Computed values

optB86b-vdW on r²SCAN geometries run on hexagonal vanadium aluminum carbide (P63/mmc), Mn-for-C substitution (remark: not checked against measurements) finished: solution energy of Mn relative to bulk Mn and diamond = 4.77 eV
transition-state theory with Eckart tunneling on ωB97M-V//ωB97X-D3(BJ) run on gas-phase ligand exchange Ru(CH₂CHCH₂)₂(cod) + BH₃ ⟶ RuH(CH₂CHCH₂)(cod) + BH₂CH₂CHCH₂, cod: 1,5-cyclooctadiene (remark: not checked against measurements; one step's saddle wasn't found in DFT) finished: log10 k at 100 °C (high-pressure limit, k in cm³ molecule⁻¹ s⁻¹) = -20.1, log10 k at 200 °C (high-pressure limit, k in cm³ molecule⁻¹ s⁻¹) = -18.7, log10 k at 300 °C (high-pressure limit, k in cm³ molecule⁻¹ s⁻¹) = -17.8, log10 k at 400 °C (high-pressure limit, k in cm³ molecule⁻¹ s⁻¹) = -17.1
r²SCAN+rVV10 run on one F atom on free-standing graphene with a single C vacancy whose 3 rim atoms are replaced by N (remark: r2SCAN+rVV10 missed the one such barrier measured; the atom probably desorbs more easily than it passes) finished: penetration barrier through the sheet from the landing site = 3.93 eV, through-sheet barrier measured from the most strongly bound site = 3.93 eV
RPBE//rev-vdW-DF2 run on reaction Ru(chd)(CO)3(g) + O3(g) → Ru(s) + C6H6(g) + 3 CO2(g) + H2(g), chd: 1,3-cyclohexadiene (remark: this method missed its lab check, putting depositions too far uphill) finished: reaction energy from total electronic energies = -8.50 eV, free energy of reaction, ΔGr, at 200 °C and a partial pressure of 1 bar for each gas = -10.35 eV, free energy of reaction, ΔGr, at 300 °C and a partial pressure of 1 bar for each gas = -10.70 eV, free energy of reaction, ΔGr, at 400 °C and a partial pressure of 1 bar for each gas = -11.05 eV
r²SCAN+rVV10 run on bare CoSi2(111), ending in a Si-Co-Si trilayer, C atom (in a molecule with no bond to the surface; bonded to 3 H and C; one of 3 alike) of intact adsorbed GaEt3, coverage 0.91 per nm² (remark: at best metastable, as a reacted form is lower) finished: minimum bond distance r_min(C–H) = 1.09 Å, d_max(C–H) = 1.10 Å, d(C–C) = 1.52 Å, Δz above the uppermost heavy atom of the adsorbate-free surface = 3.4 Å
r²SCAN run on Al hopping along the Ir/TiN coincidence interface (Ir(111) ∥ TiN(111), Ti-terminated), matched at 16:13 surface cells, rotated by 13.9°, TiN strained by 0.8% and 0.8% (remark: this method missed its lab check; an idealized interface) finished: energy difference between substitutional Al and the most stable state of Al there = 0.00 eV
ωB97M-V//ωB97X-D3(BJ) run on gas-phase dissociation Co(tBu-dad)2⁻ → Co(tBu-dad) + tBu-dad⁻, tBu-dad: 1,4-di-tert-butyl-1,4-diazabutadiene (remark: not checked against measurements; spin-contaminated; a ground state's spin is unsure) finished: fragmentation energy at 0 K = 3.92 eV
HISS run on O vacancy plus added NH near the interface between amorphous ZrO₂ and the amorphous Al₂O₃ beneath it, 0.1 Å into the amorphous Al2O3 from interface 1 (remark: one site in one model; not checked against measurements) finished: binding energy with respect to a gas-phase NH radical, positive when bound, with charge q = +1 before and after = 4.48 eV, binding energy with respect to a gas-phase NH radical, positive when bound, with charge q = 0 before and after = 7.08 eV, binding energy with respect to the gas-phase NH radical (positive when bound) for EF at the conduction band edge of amorphous ZrO₂ = 6.50 eV
LAK ΔSCF on r²SCAN geometries run on amorphous mixed oxide of indium, gallium and zinc in the atomic proportions 5:1:6, nearest metal to an H on metal at an O vacancy holding one H (charge +1) (remark: not checked against measurements; a learned potential made the glass; without the cell's charged background, about 0.2 eV higher per unit of positive charge; some sites include a lasting rearrangement of the glass) finished: avg. ΔBE(In 3d) (7 In sites, vs. mean In BE of the defect-free film) = 0.16 eV, lowest In 3d binding energy shift among 7 In sites with respect to the In average in the defect-free film = -0.06 eV, In 3d core-level shift (CLS) from the mean In 3d BE of the defect-free film, maximum across the 7 sites that are In = 0.36 eV, avg. ΔBE(Zn 2p) (8 Zn sites, vs. mean Zn BE of the defect-free film) = 0.25 eV, lowest Zn 2p binding energy shift among 8 Zn sites with respect to the Zn average in the defect-free film = 0.06 eV, Zn 2p core-level shift (CLS) from the mean Zn 2p BE of the defect-free film, maximum across the 8 sites that are Zn = 0.45 eV
PBEsol on HSE06 geometries run on wurtzite AlN, Hf substitutional on Al (Hf_Al), charge 0, spin 1/2, about Cs symmetry, nucleus: Al with 4 N at 1.90 to 1.92 Å, 2.98 Å from the atom with the most spin, mean of 2 alike finished: quadrupole coupling constant CQ(²⁷Al) = -1.78 MHz, N↑ − N↓ in the atom's Voronoi cell = 0.104 electrons
PBEsol on HSE06 geometries run on α-Al₂O₃ (R-3c), defect pair of a Zn substitutional on Al and a C substitutional on O (Zn_Al–C_O), charge 0, spin 1/2, about C1 symmetry, nucleus: Zn with 4 O at 1.93 to 2.11 Å, part of the defect, 2.46 Å from the atom with the most spin (remark: this charge is never the stable one; the isotropic part lacks core polarization) finished: isotropic hyperfine coupling constant of ⁶⁷Zn = 4.33 MHz, b(⁶⁷Zn) (hyperfine convention A∥ = a + 2b) = 4.20 MHz
HSE06-D3(BJ)//r²SCAN+rVV10 run on Si(100)-(2×1), with one I on each dimer atom, etch step (*Si)2(*SiI)SiI → the surface without it + SiI2(g) (SiI2 leaving, with its neighbour's I), 1.18 nm² cell (remark: r2SCAN+rVV10 missed its lab check on barriers; a ligand bridges two atoms, which the equation doesn't show; for the first to leave a perfect terrace; includes the strain of a crowded layer; the saddle may be that of another motion) finished: Ea,overall (largest rise from any state to a later one, incl. desorption) = 5.67 eV